Simulation summary

compound	symmetry	case	functional	remark	result
ZrH2	Fm-3m	on the lattice of TiH2	DFT-PBEsol	-	density of states within about 0.2 eV of the Fermi energy 0.360 states/eV per atom; Fermi velocity averaged over the Fermi surface 3.141 10⁵ m/s; C11 232.9 GPa; C12 411.4 GPa; C44 -85.96 GPa
Ag1 Li1 P2 Y1	Pmmm, No. 47	+1% uniaxial strain along [010]	DFT-PBEsol	-	density of states within about 0.2 eV of the Fermi energy 0.375 states/eV per atom; ΔE vs. the undeformed cell 0.574 meV per atom; applied uniaxial stress (σ > 0 for tension) 1.335 GPa
PtPdGeSi	P21/m	+1% biaxial strain in the (100) plane	DFT-PBEsol	-	density of states within about 0.2 eV of the Fermi energy 0.277 states/eV per atom; ΔE vs. the undeformed cell 2.194 meV per atom; average in-plane stress (σxx + σyy)/2 (tensile > 0) 2.327 GPa
Ag5 Cu1 Sn2	Pm, No. 6	+1.5% uniaxial strain along [100]	DFT-PBE	-	density of states within about 0.2 eV of the Fermi energy 0.295 states/eV per atom; ΔE vs. the undeformed cell 0.897 meV per atom; applied uniaxial stress (σ > 0 for tension) 0.946 GPa
B2 TiPt	-	-	DFT-PBEsol	-	density of states within about 0.2 eV of the Fermi energy 1.405 states/eV per atom; Fermi velocity averaged over the Fermi surface 3.952 10⁵ m/s
MoAl3	I4/mmm	-	optB88-vdW	-	density of states within about 0.2 eV of the Fermi energy 0.820 states/eV per atom; Fermi velocity averaged over the Fermi surface 2.875 10⁵ m/s
SnWSe4	P-6m2	on the lattice of SnWS4	rev-vdW-DF2	-	density of states within about 0.2 eV of the Fermi energy 0.370 states/eV per atom
Ag2Cu2Al	R3m	+3.6% uniaxial strain along [0001], other dimensions held	BLYP	doubtful: the k-mesh, or the interpolation on it, may be too coarse	density of states within about 0.2 eV of the Fermi energy 0.298 states/eV per atom
Fe3PtNi3	R3m	-1.2% biaxial strain in the (0001) plane	DFT (LDA)	-	density of states within about 0.2 eV of the Fermi energy 0.955 states/eV per atom; spin polarization near EF -61.39 %; maximum atom-resolved spin moment 2.694 μ_B
Ga2 Ge1 Te4	I-4m2, No. 119	-	PW91	-	density of states within about 0.2 eV of the Fermi energy 0.534 states/eV per atom
Pd3Sn2Sb2	Cm	on the lattice of Ni3Sn2Sb2	AM05	-	density of states within about 0.2 eV of the Fermi energy 0.307 states/eV per atom
Ag1 Co1 Cu1 Sn1	F-43m, No. 216	at 2.5 GPa	DFT-PBE	-	density of states within about 0.2 eV of the Fermi energy 0.666 states/eV per atom; Fermi velocity averaged over the Fermi surface 4.665 10⁵ m/s; spin polarization near EF -31.65 %
3R β-In2Se3	-	-	PBE+D3(BJ)	-	density of states within about 0.2 eV of the Fermi energy 0.103 states/eV per atom
Ni3Zn3Ge2	Pmm2	-	r²SCAN+rVV10	-	density of states within about 0.2 eV of the Fermi energy 0.369 states/eV per atom
Co1 Mn1	R-3m, No. 166	+1.2% shear strain between [11-20] and [0001]	revPBE	-	density of states within about 0.2 eV of the Fermi energy 1.534 states/eV per atom; Fermi velocity averaged over the Fermi surface 3.017 10⁵ m/s; spin polarization near EF 5.63 %; maximum atom-resolved spin moment 0.624 μ_B; ΔE vs. the undeformed cell 1.039 meV per atom; shear stress τ 1.653 GPa
Pb1 S2 Ta1	P6_3/mmc, No. 194	-2.4% biaxial strain in the (0001) plane, other dimensions held	DFT-PBE	doubtful	density of states within about 0.2 eV of the Fermi energy 0.341 states/eV per atom; ΔE vs. the undeformed cell 16.34 meV per atom
B2 Co1 Ni1	P4/mmm, No. 123	-	DFT-r2SCAN	-	density of states within about 0.2 eV of the Fermi energy 0.453 states/eV per atom; Fermi velocity averaged over the Fermi surface 3.579 10⁵ m/s
AgCuAl2	P-6m2	-	RPBE	-	density of states within about 0.2 eV of the Fermi energy 0.260 states/eV per atom; Fermi velocity averaged over the Fermi surface 8.919 10⁵ m/s
Ni1 Si1 V1	F-43m, No. 216	-	DFT-PBE	-	density of states within about 0.2 eV of the Fermi energy 1.330 states/eV per atom; Fermi velocity averaged over the Fermi surface 1.344 10⁵ m/s; spin polarization near EF 83.84 %; maximum atom-resolved spin moment 0.789 μ_B
Co1 Ni1 Pt2 Si4	Pm, No. 6	-3% uniaxial strain along [001]	revPBE	-	density of states within about 0.2 eV of the Fermi energy 0.259 states/eV per atom
Mo2 N5 W3	Cm, No. 8	-1% biaxial strain in the (100) plane	DFT-r2SCAN	-	density of states within about 0.2 eV of the Fermi energy 0.499 states/eV per atom; ΔE vs. the undeformed cell 3.934 meV per atom; average in-plane stress (σxx + σyy)/2 (tensile > 0) -6.315 GPa
Fe1 Ru1 Ta2	P4/mmm, No. 123	-	DFT (LDA)	-	density of states within about 0.2 eV of the Fermi energy 0.749 states/eV per atom; Fermi velocity averaged over the Fermi surface 3.603 10⁵ m/s; spin polarization near EF 35.50 %; maximum atom-resolved spin moment 1.289 μ_B
Mo1 Si2 Ti1	P2_1/m, No. 11	-3.6% uniaxial strain along [001]	DFT-PBEsol	-	density of states within about 0.2 eV of the Fermi energy 0.433 states/eV per atom; ΔE vs. the undeformed cell 11.81 meV per atom; applied uniaxial stress (σ > 0 for tension) -7.580 GPa
Mo1 Ta1 Ti1 W1	Cmm2, No. 35	-	DFT (LDA)	-	density of states within about 0.2 eV of the Fermi energy 1.026 states/eV per atom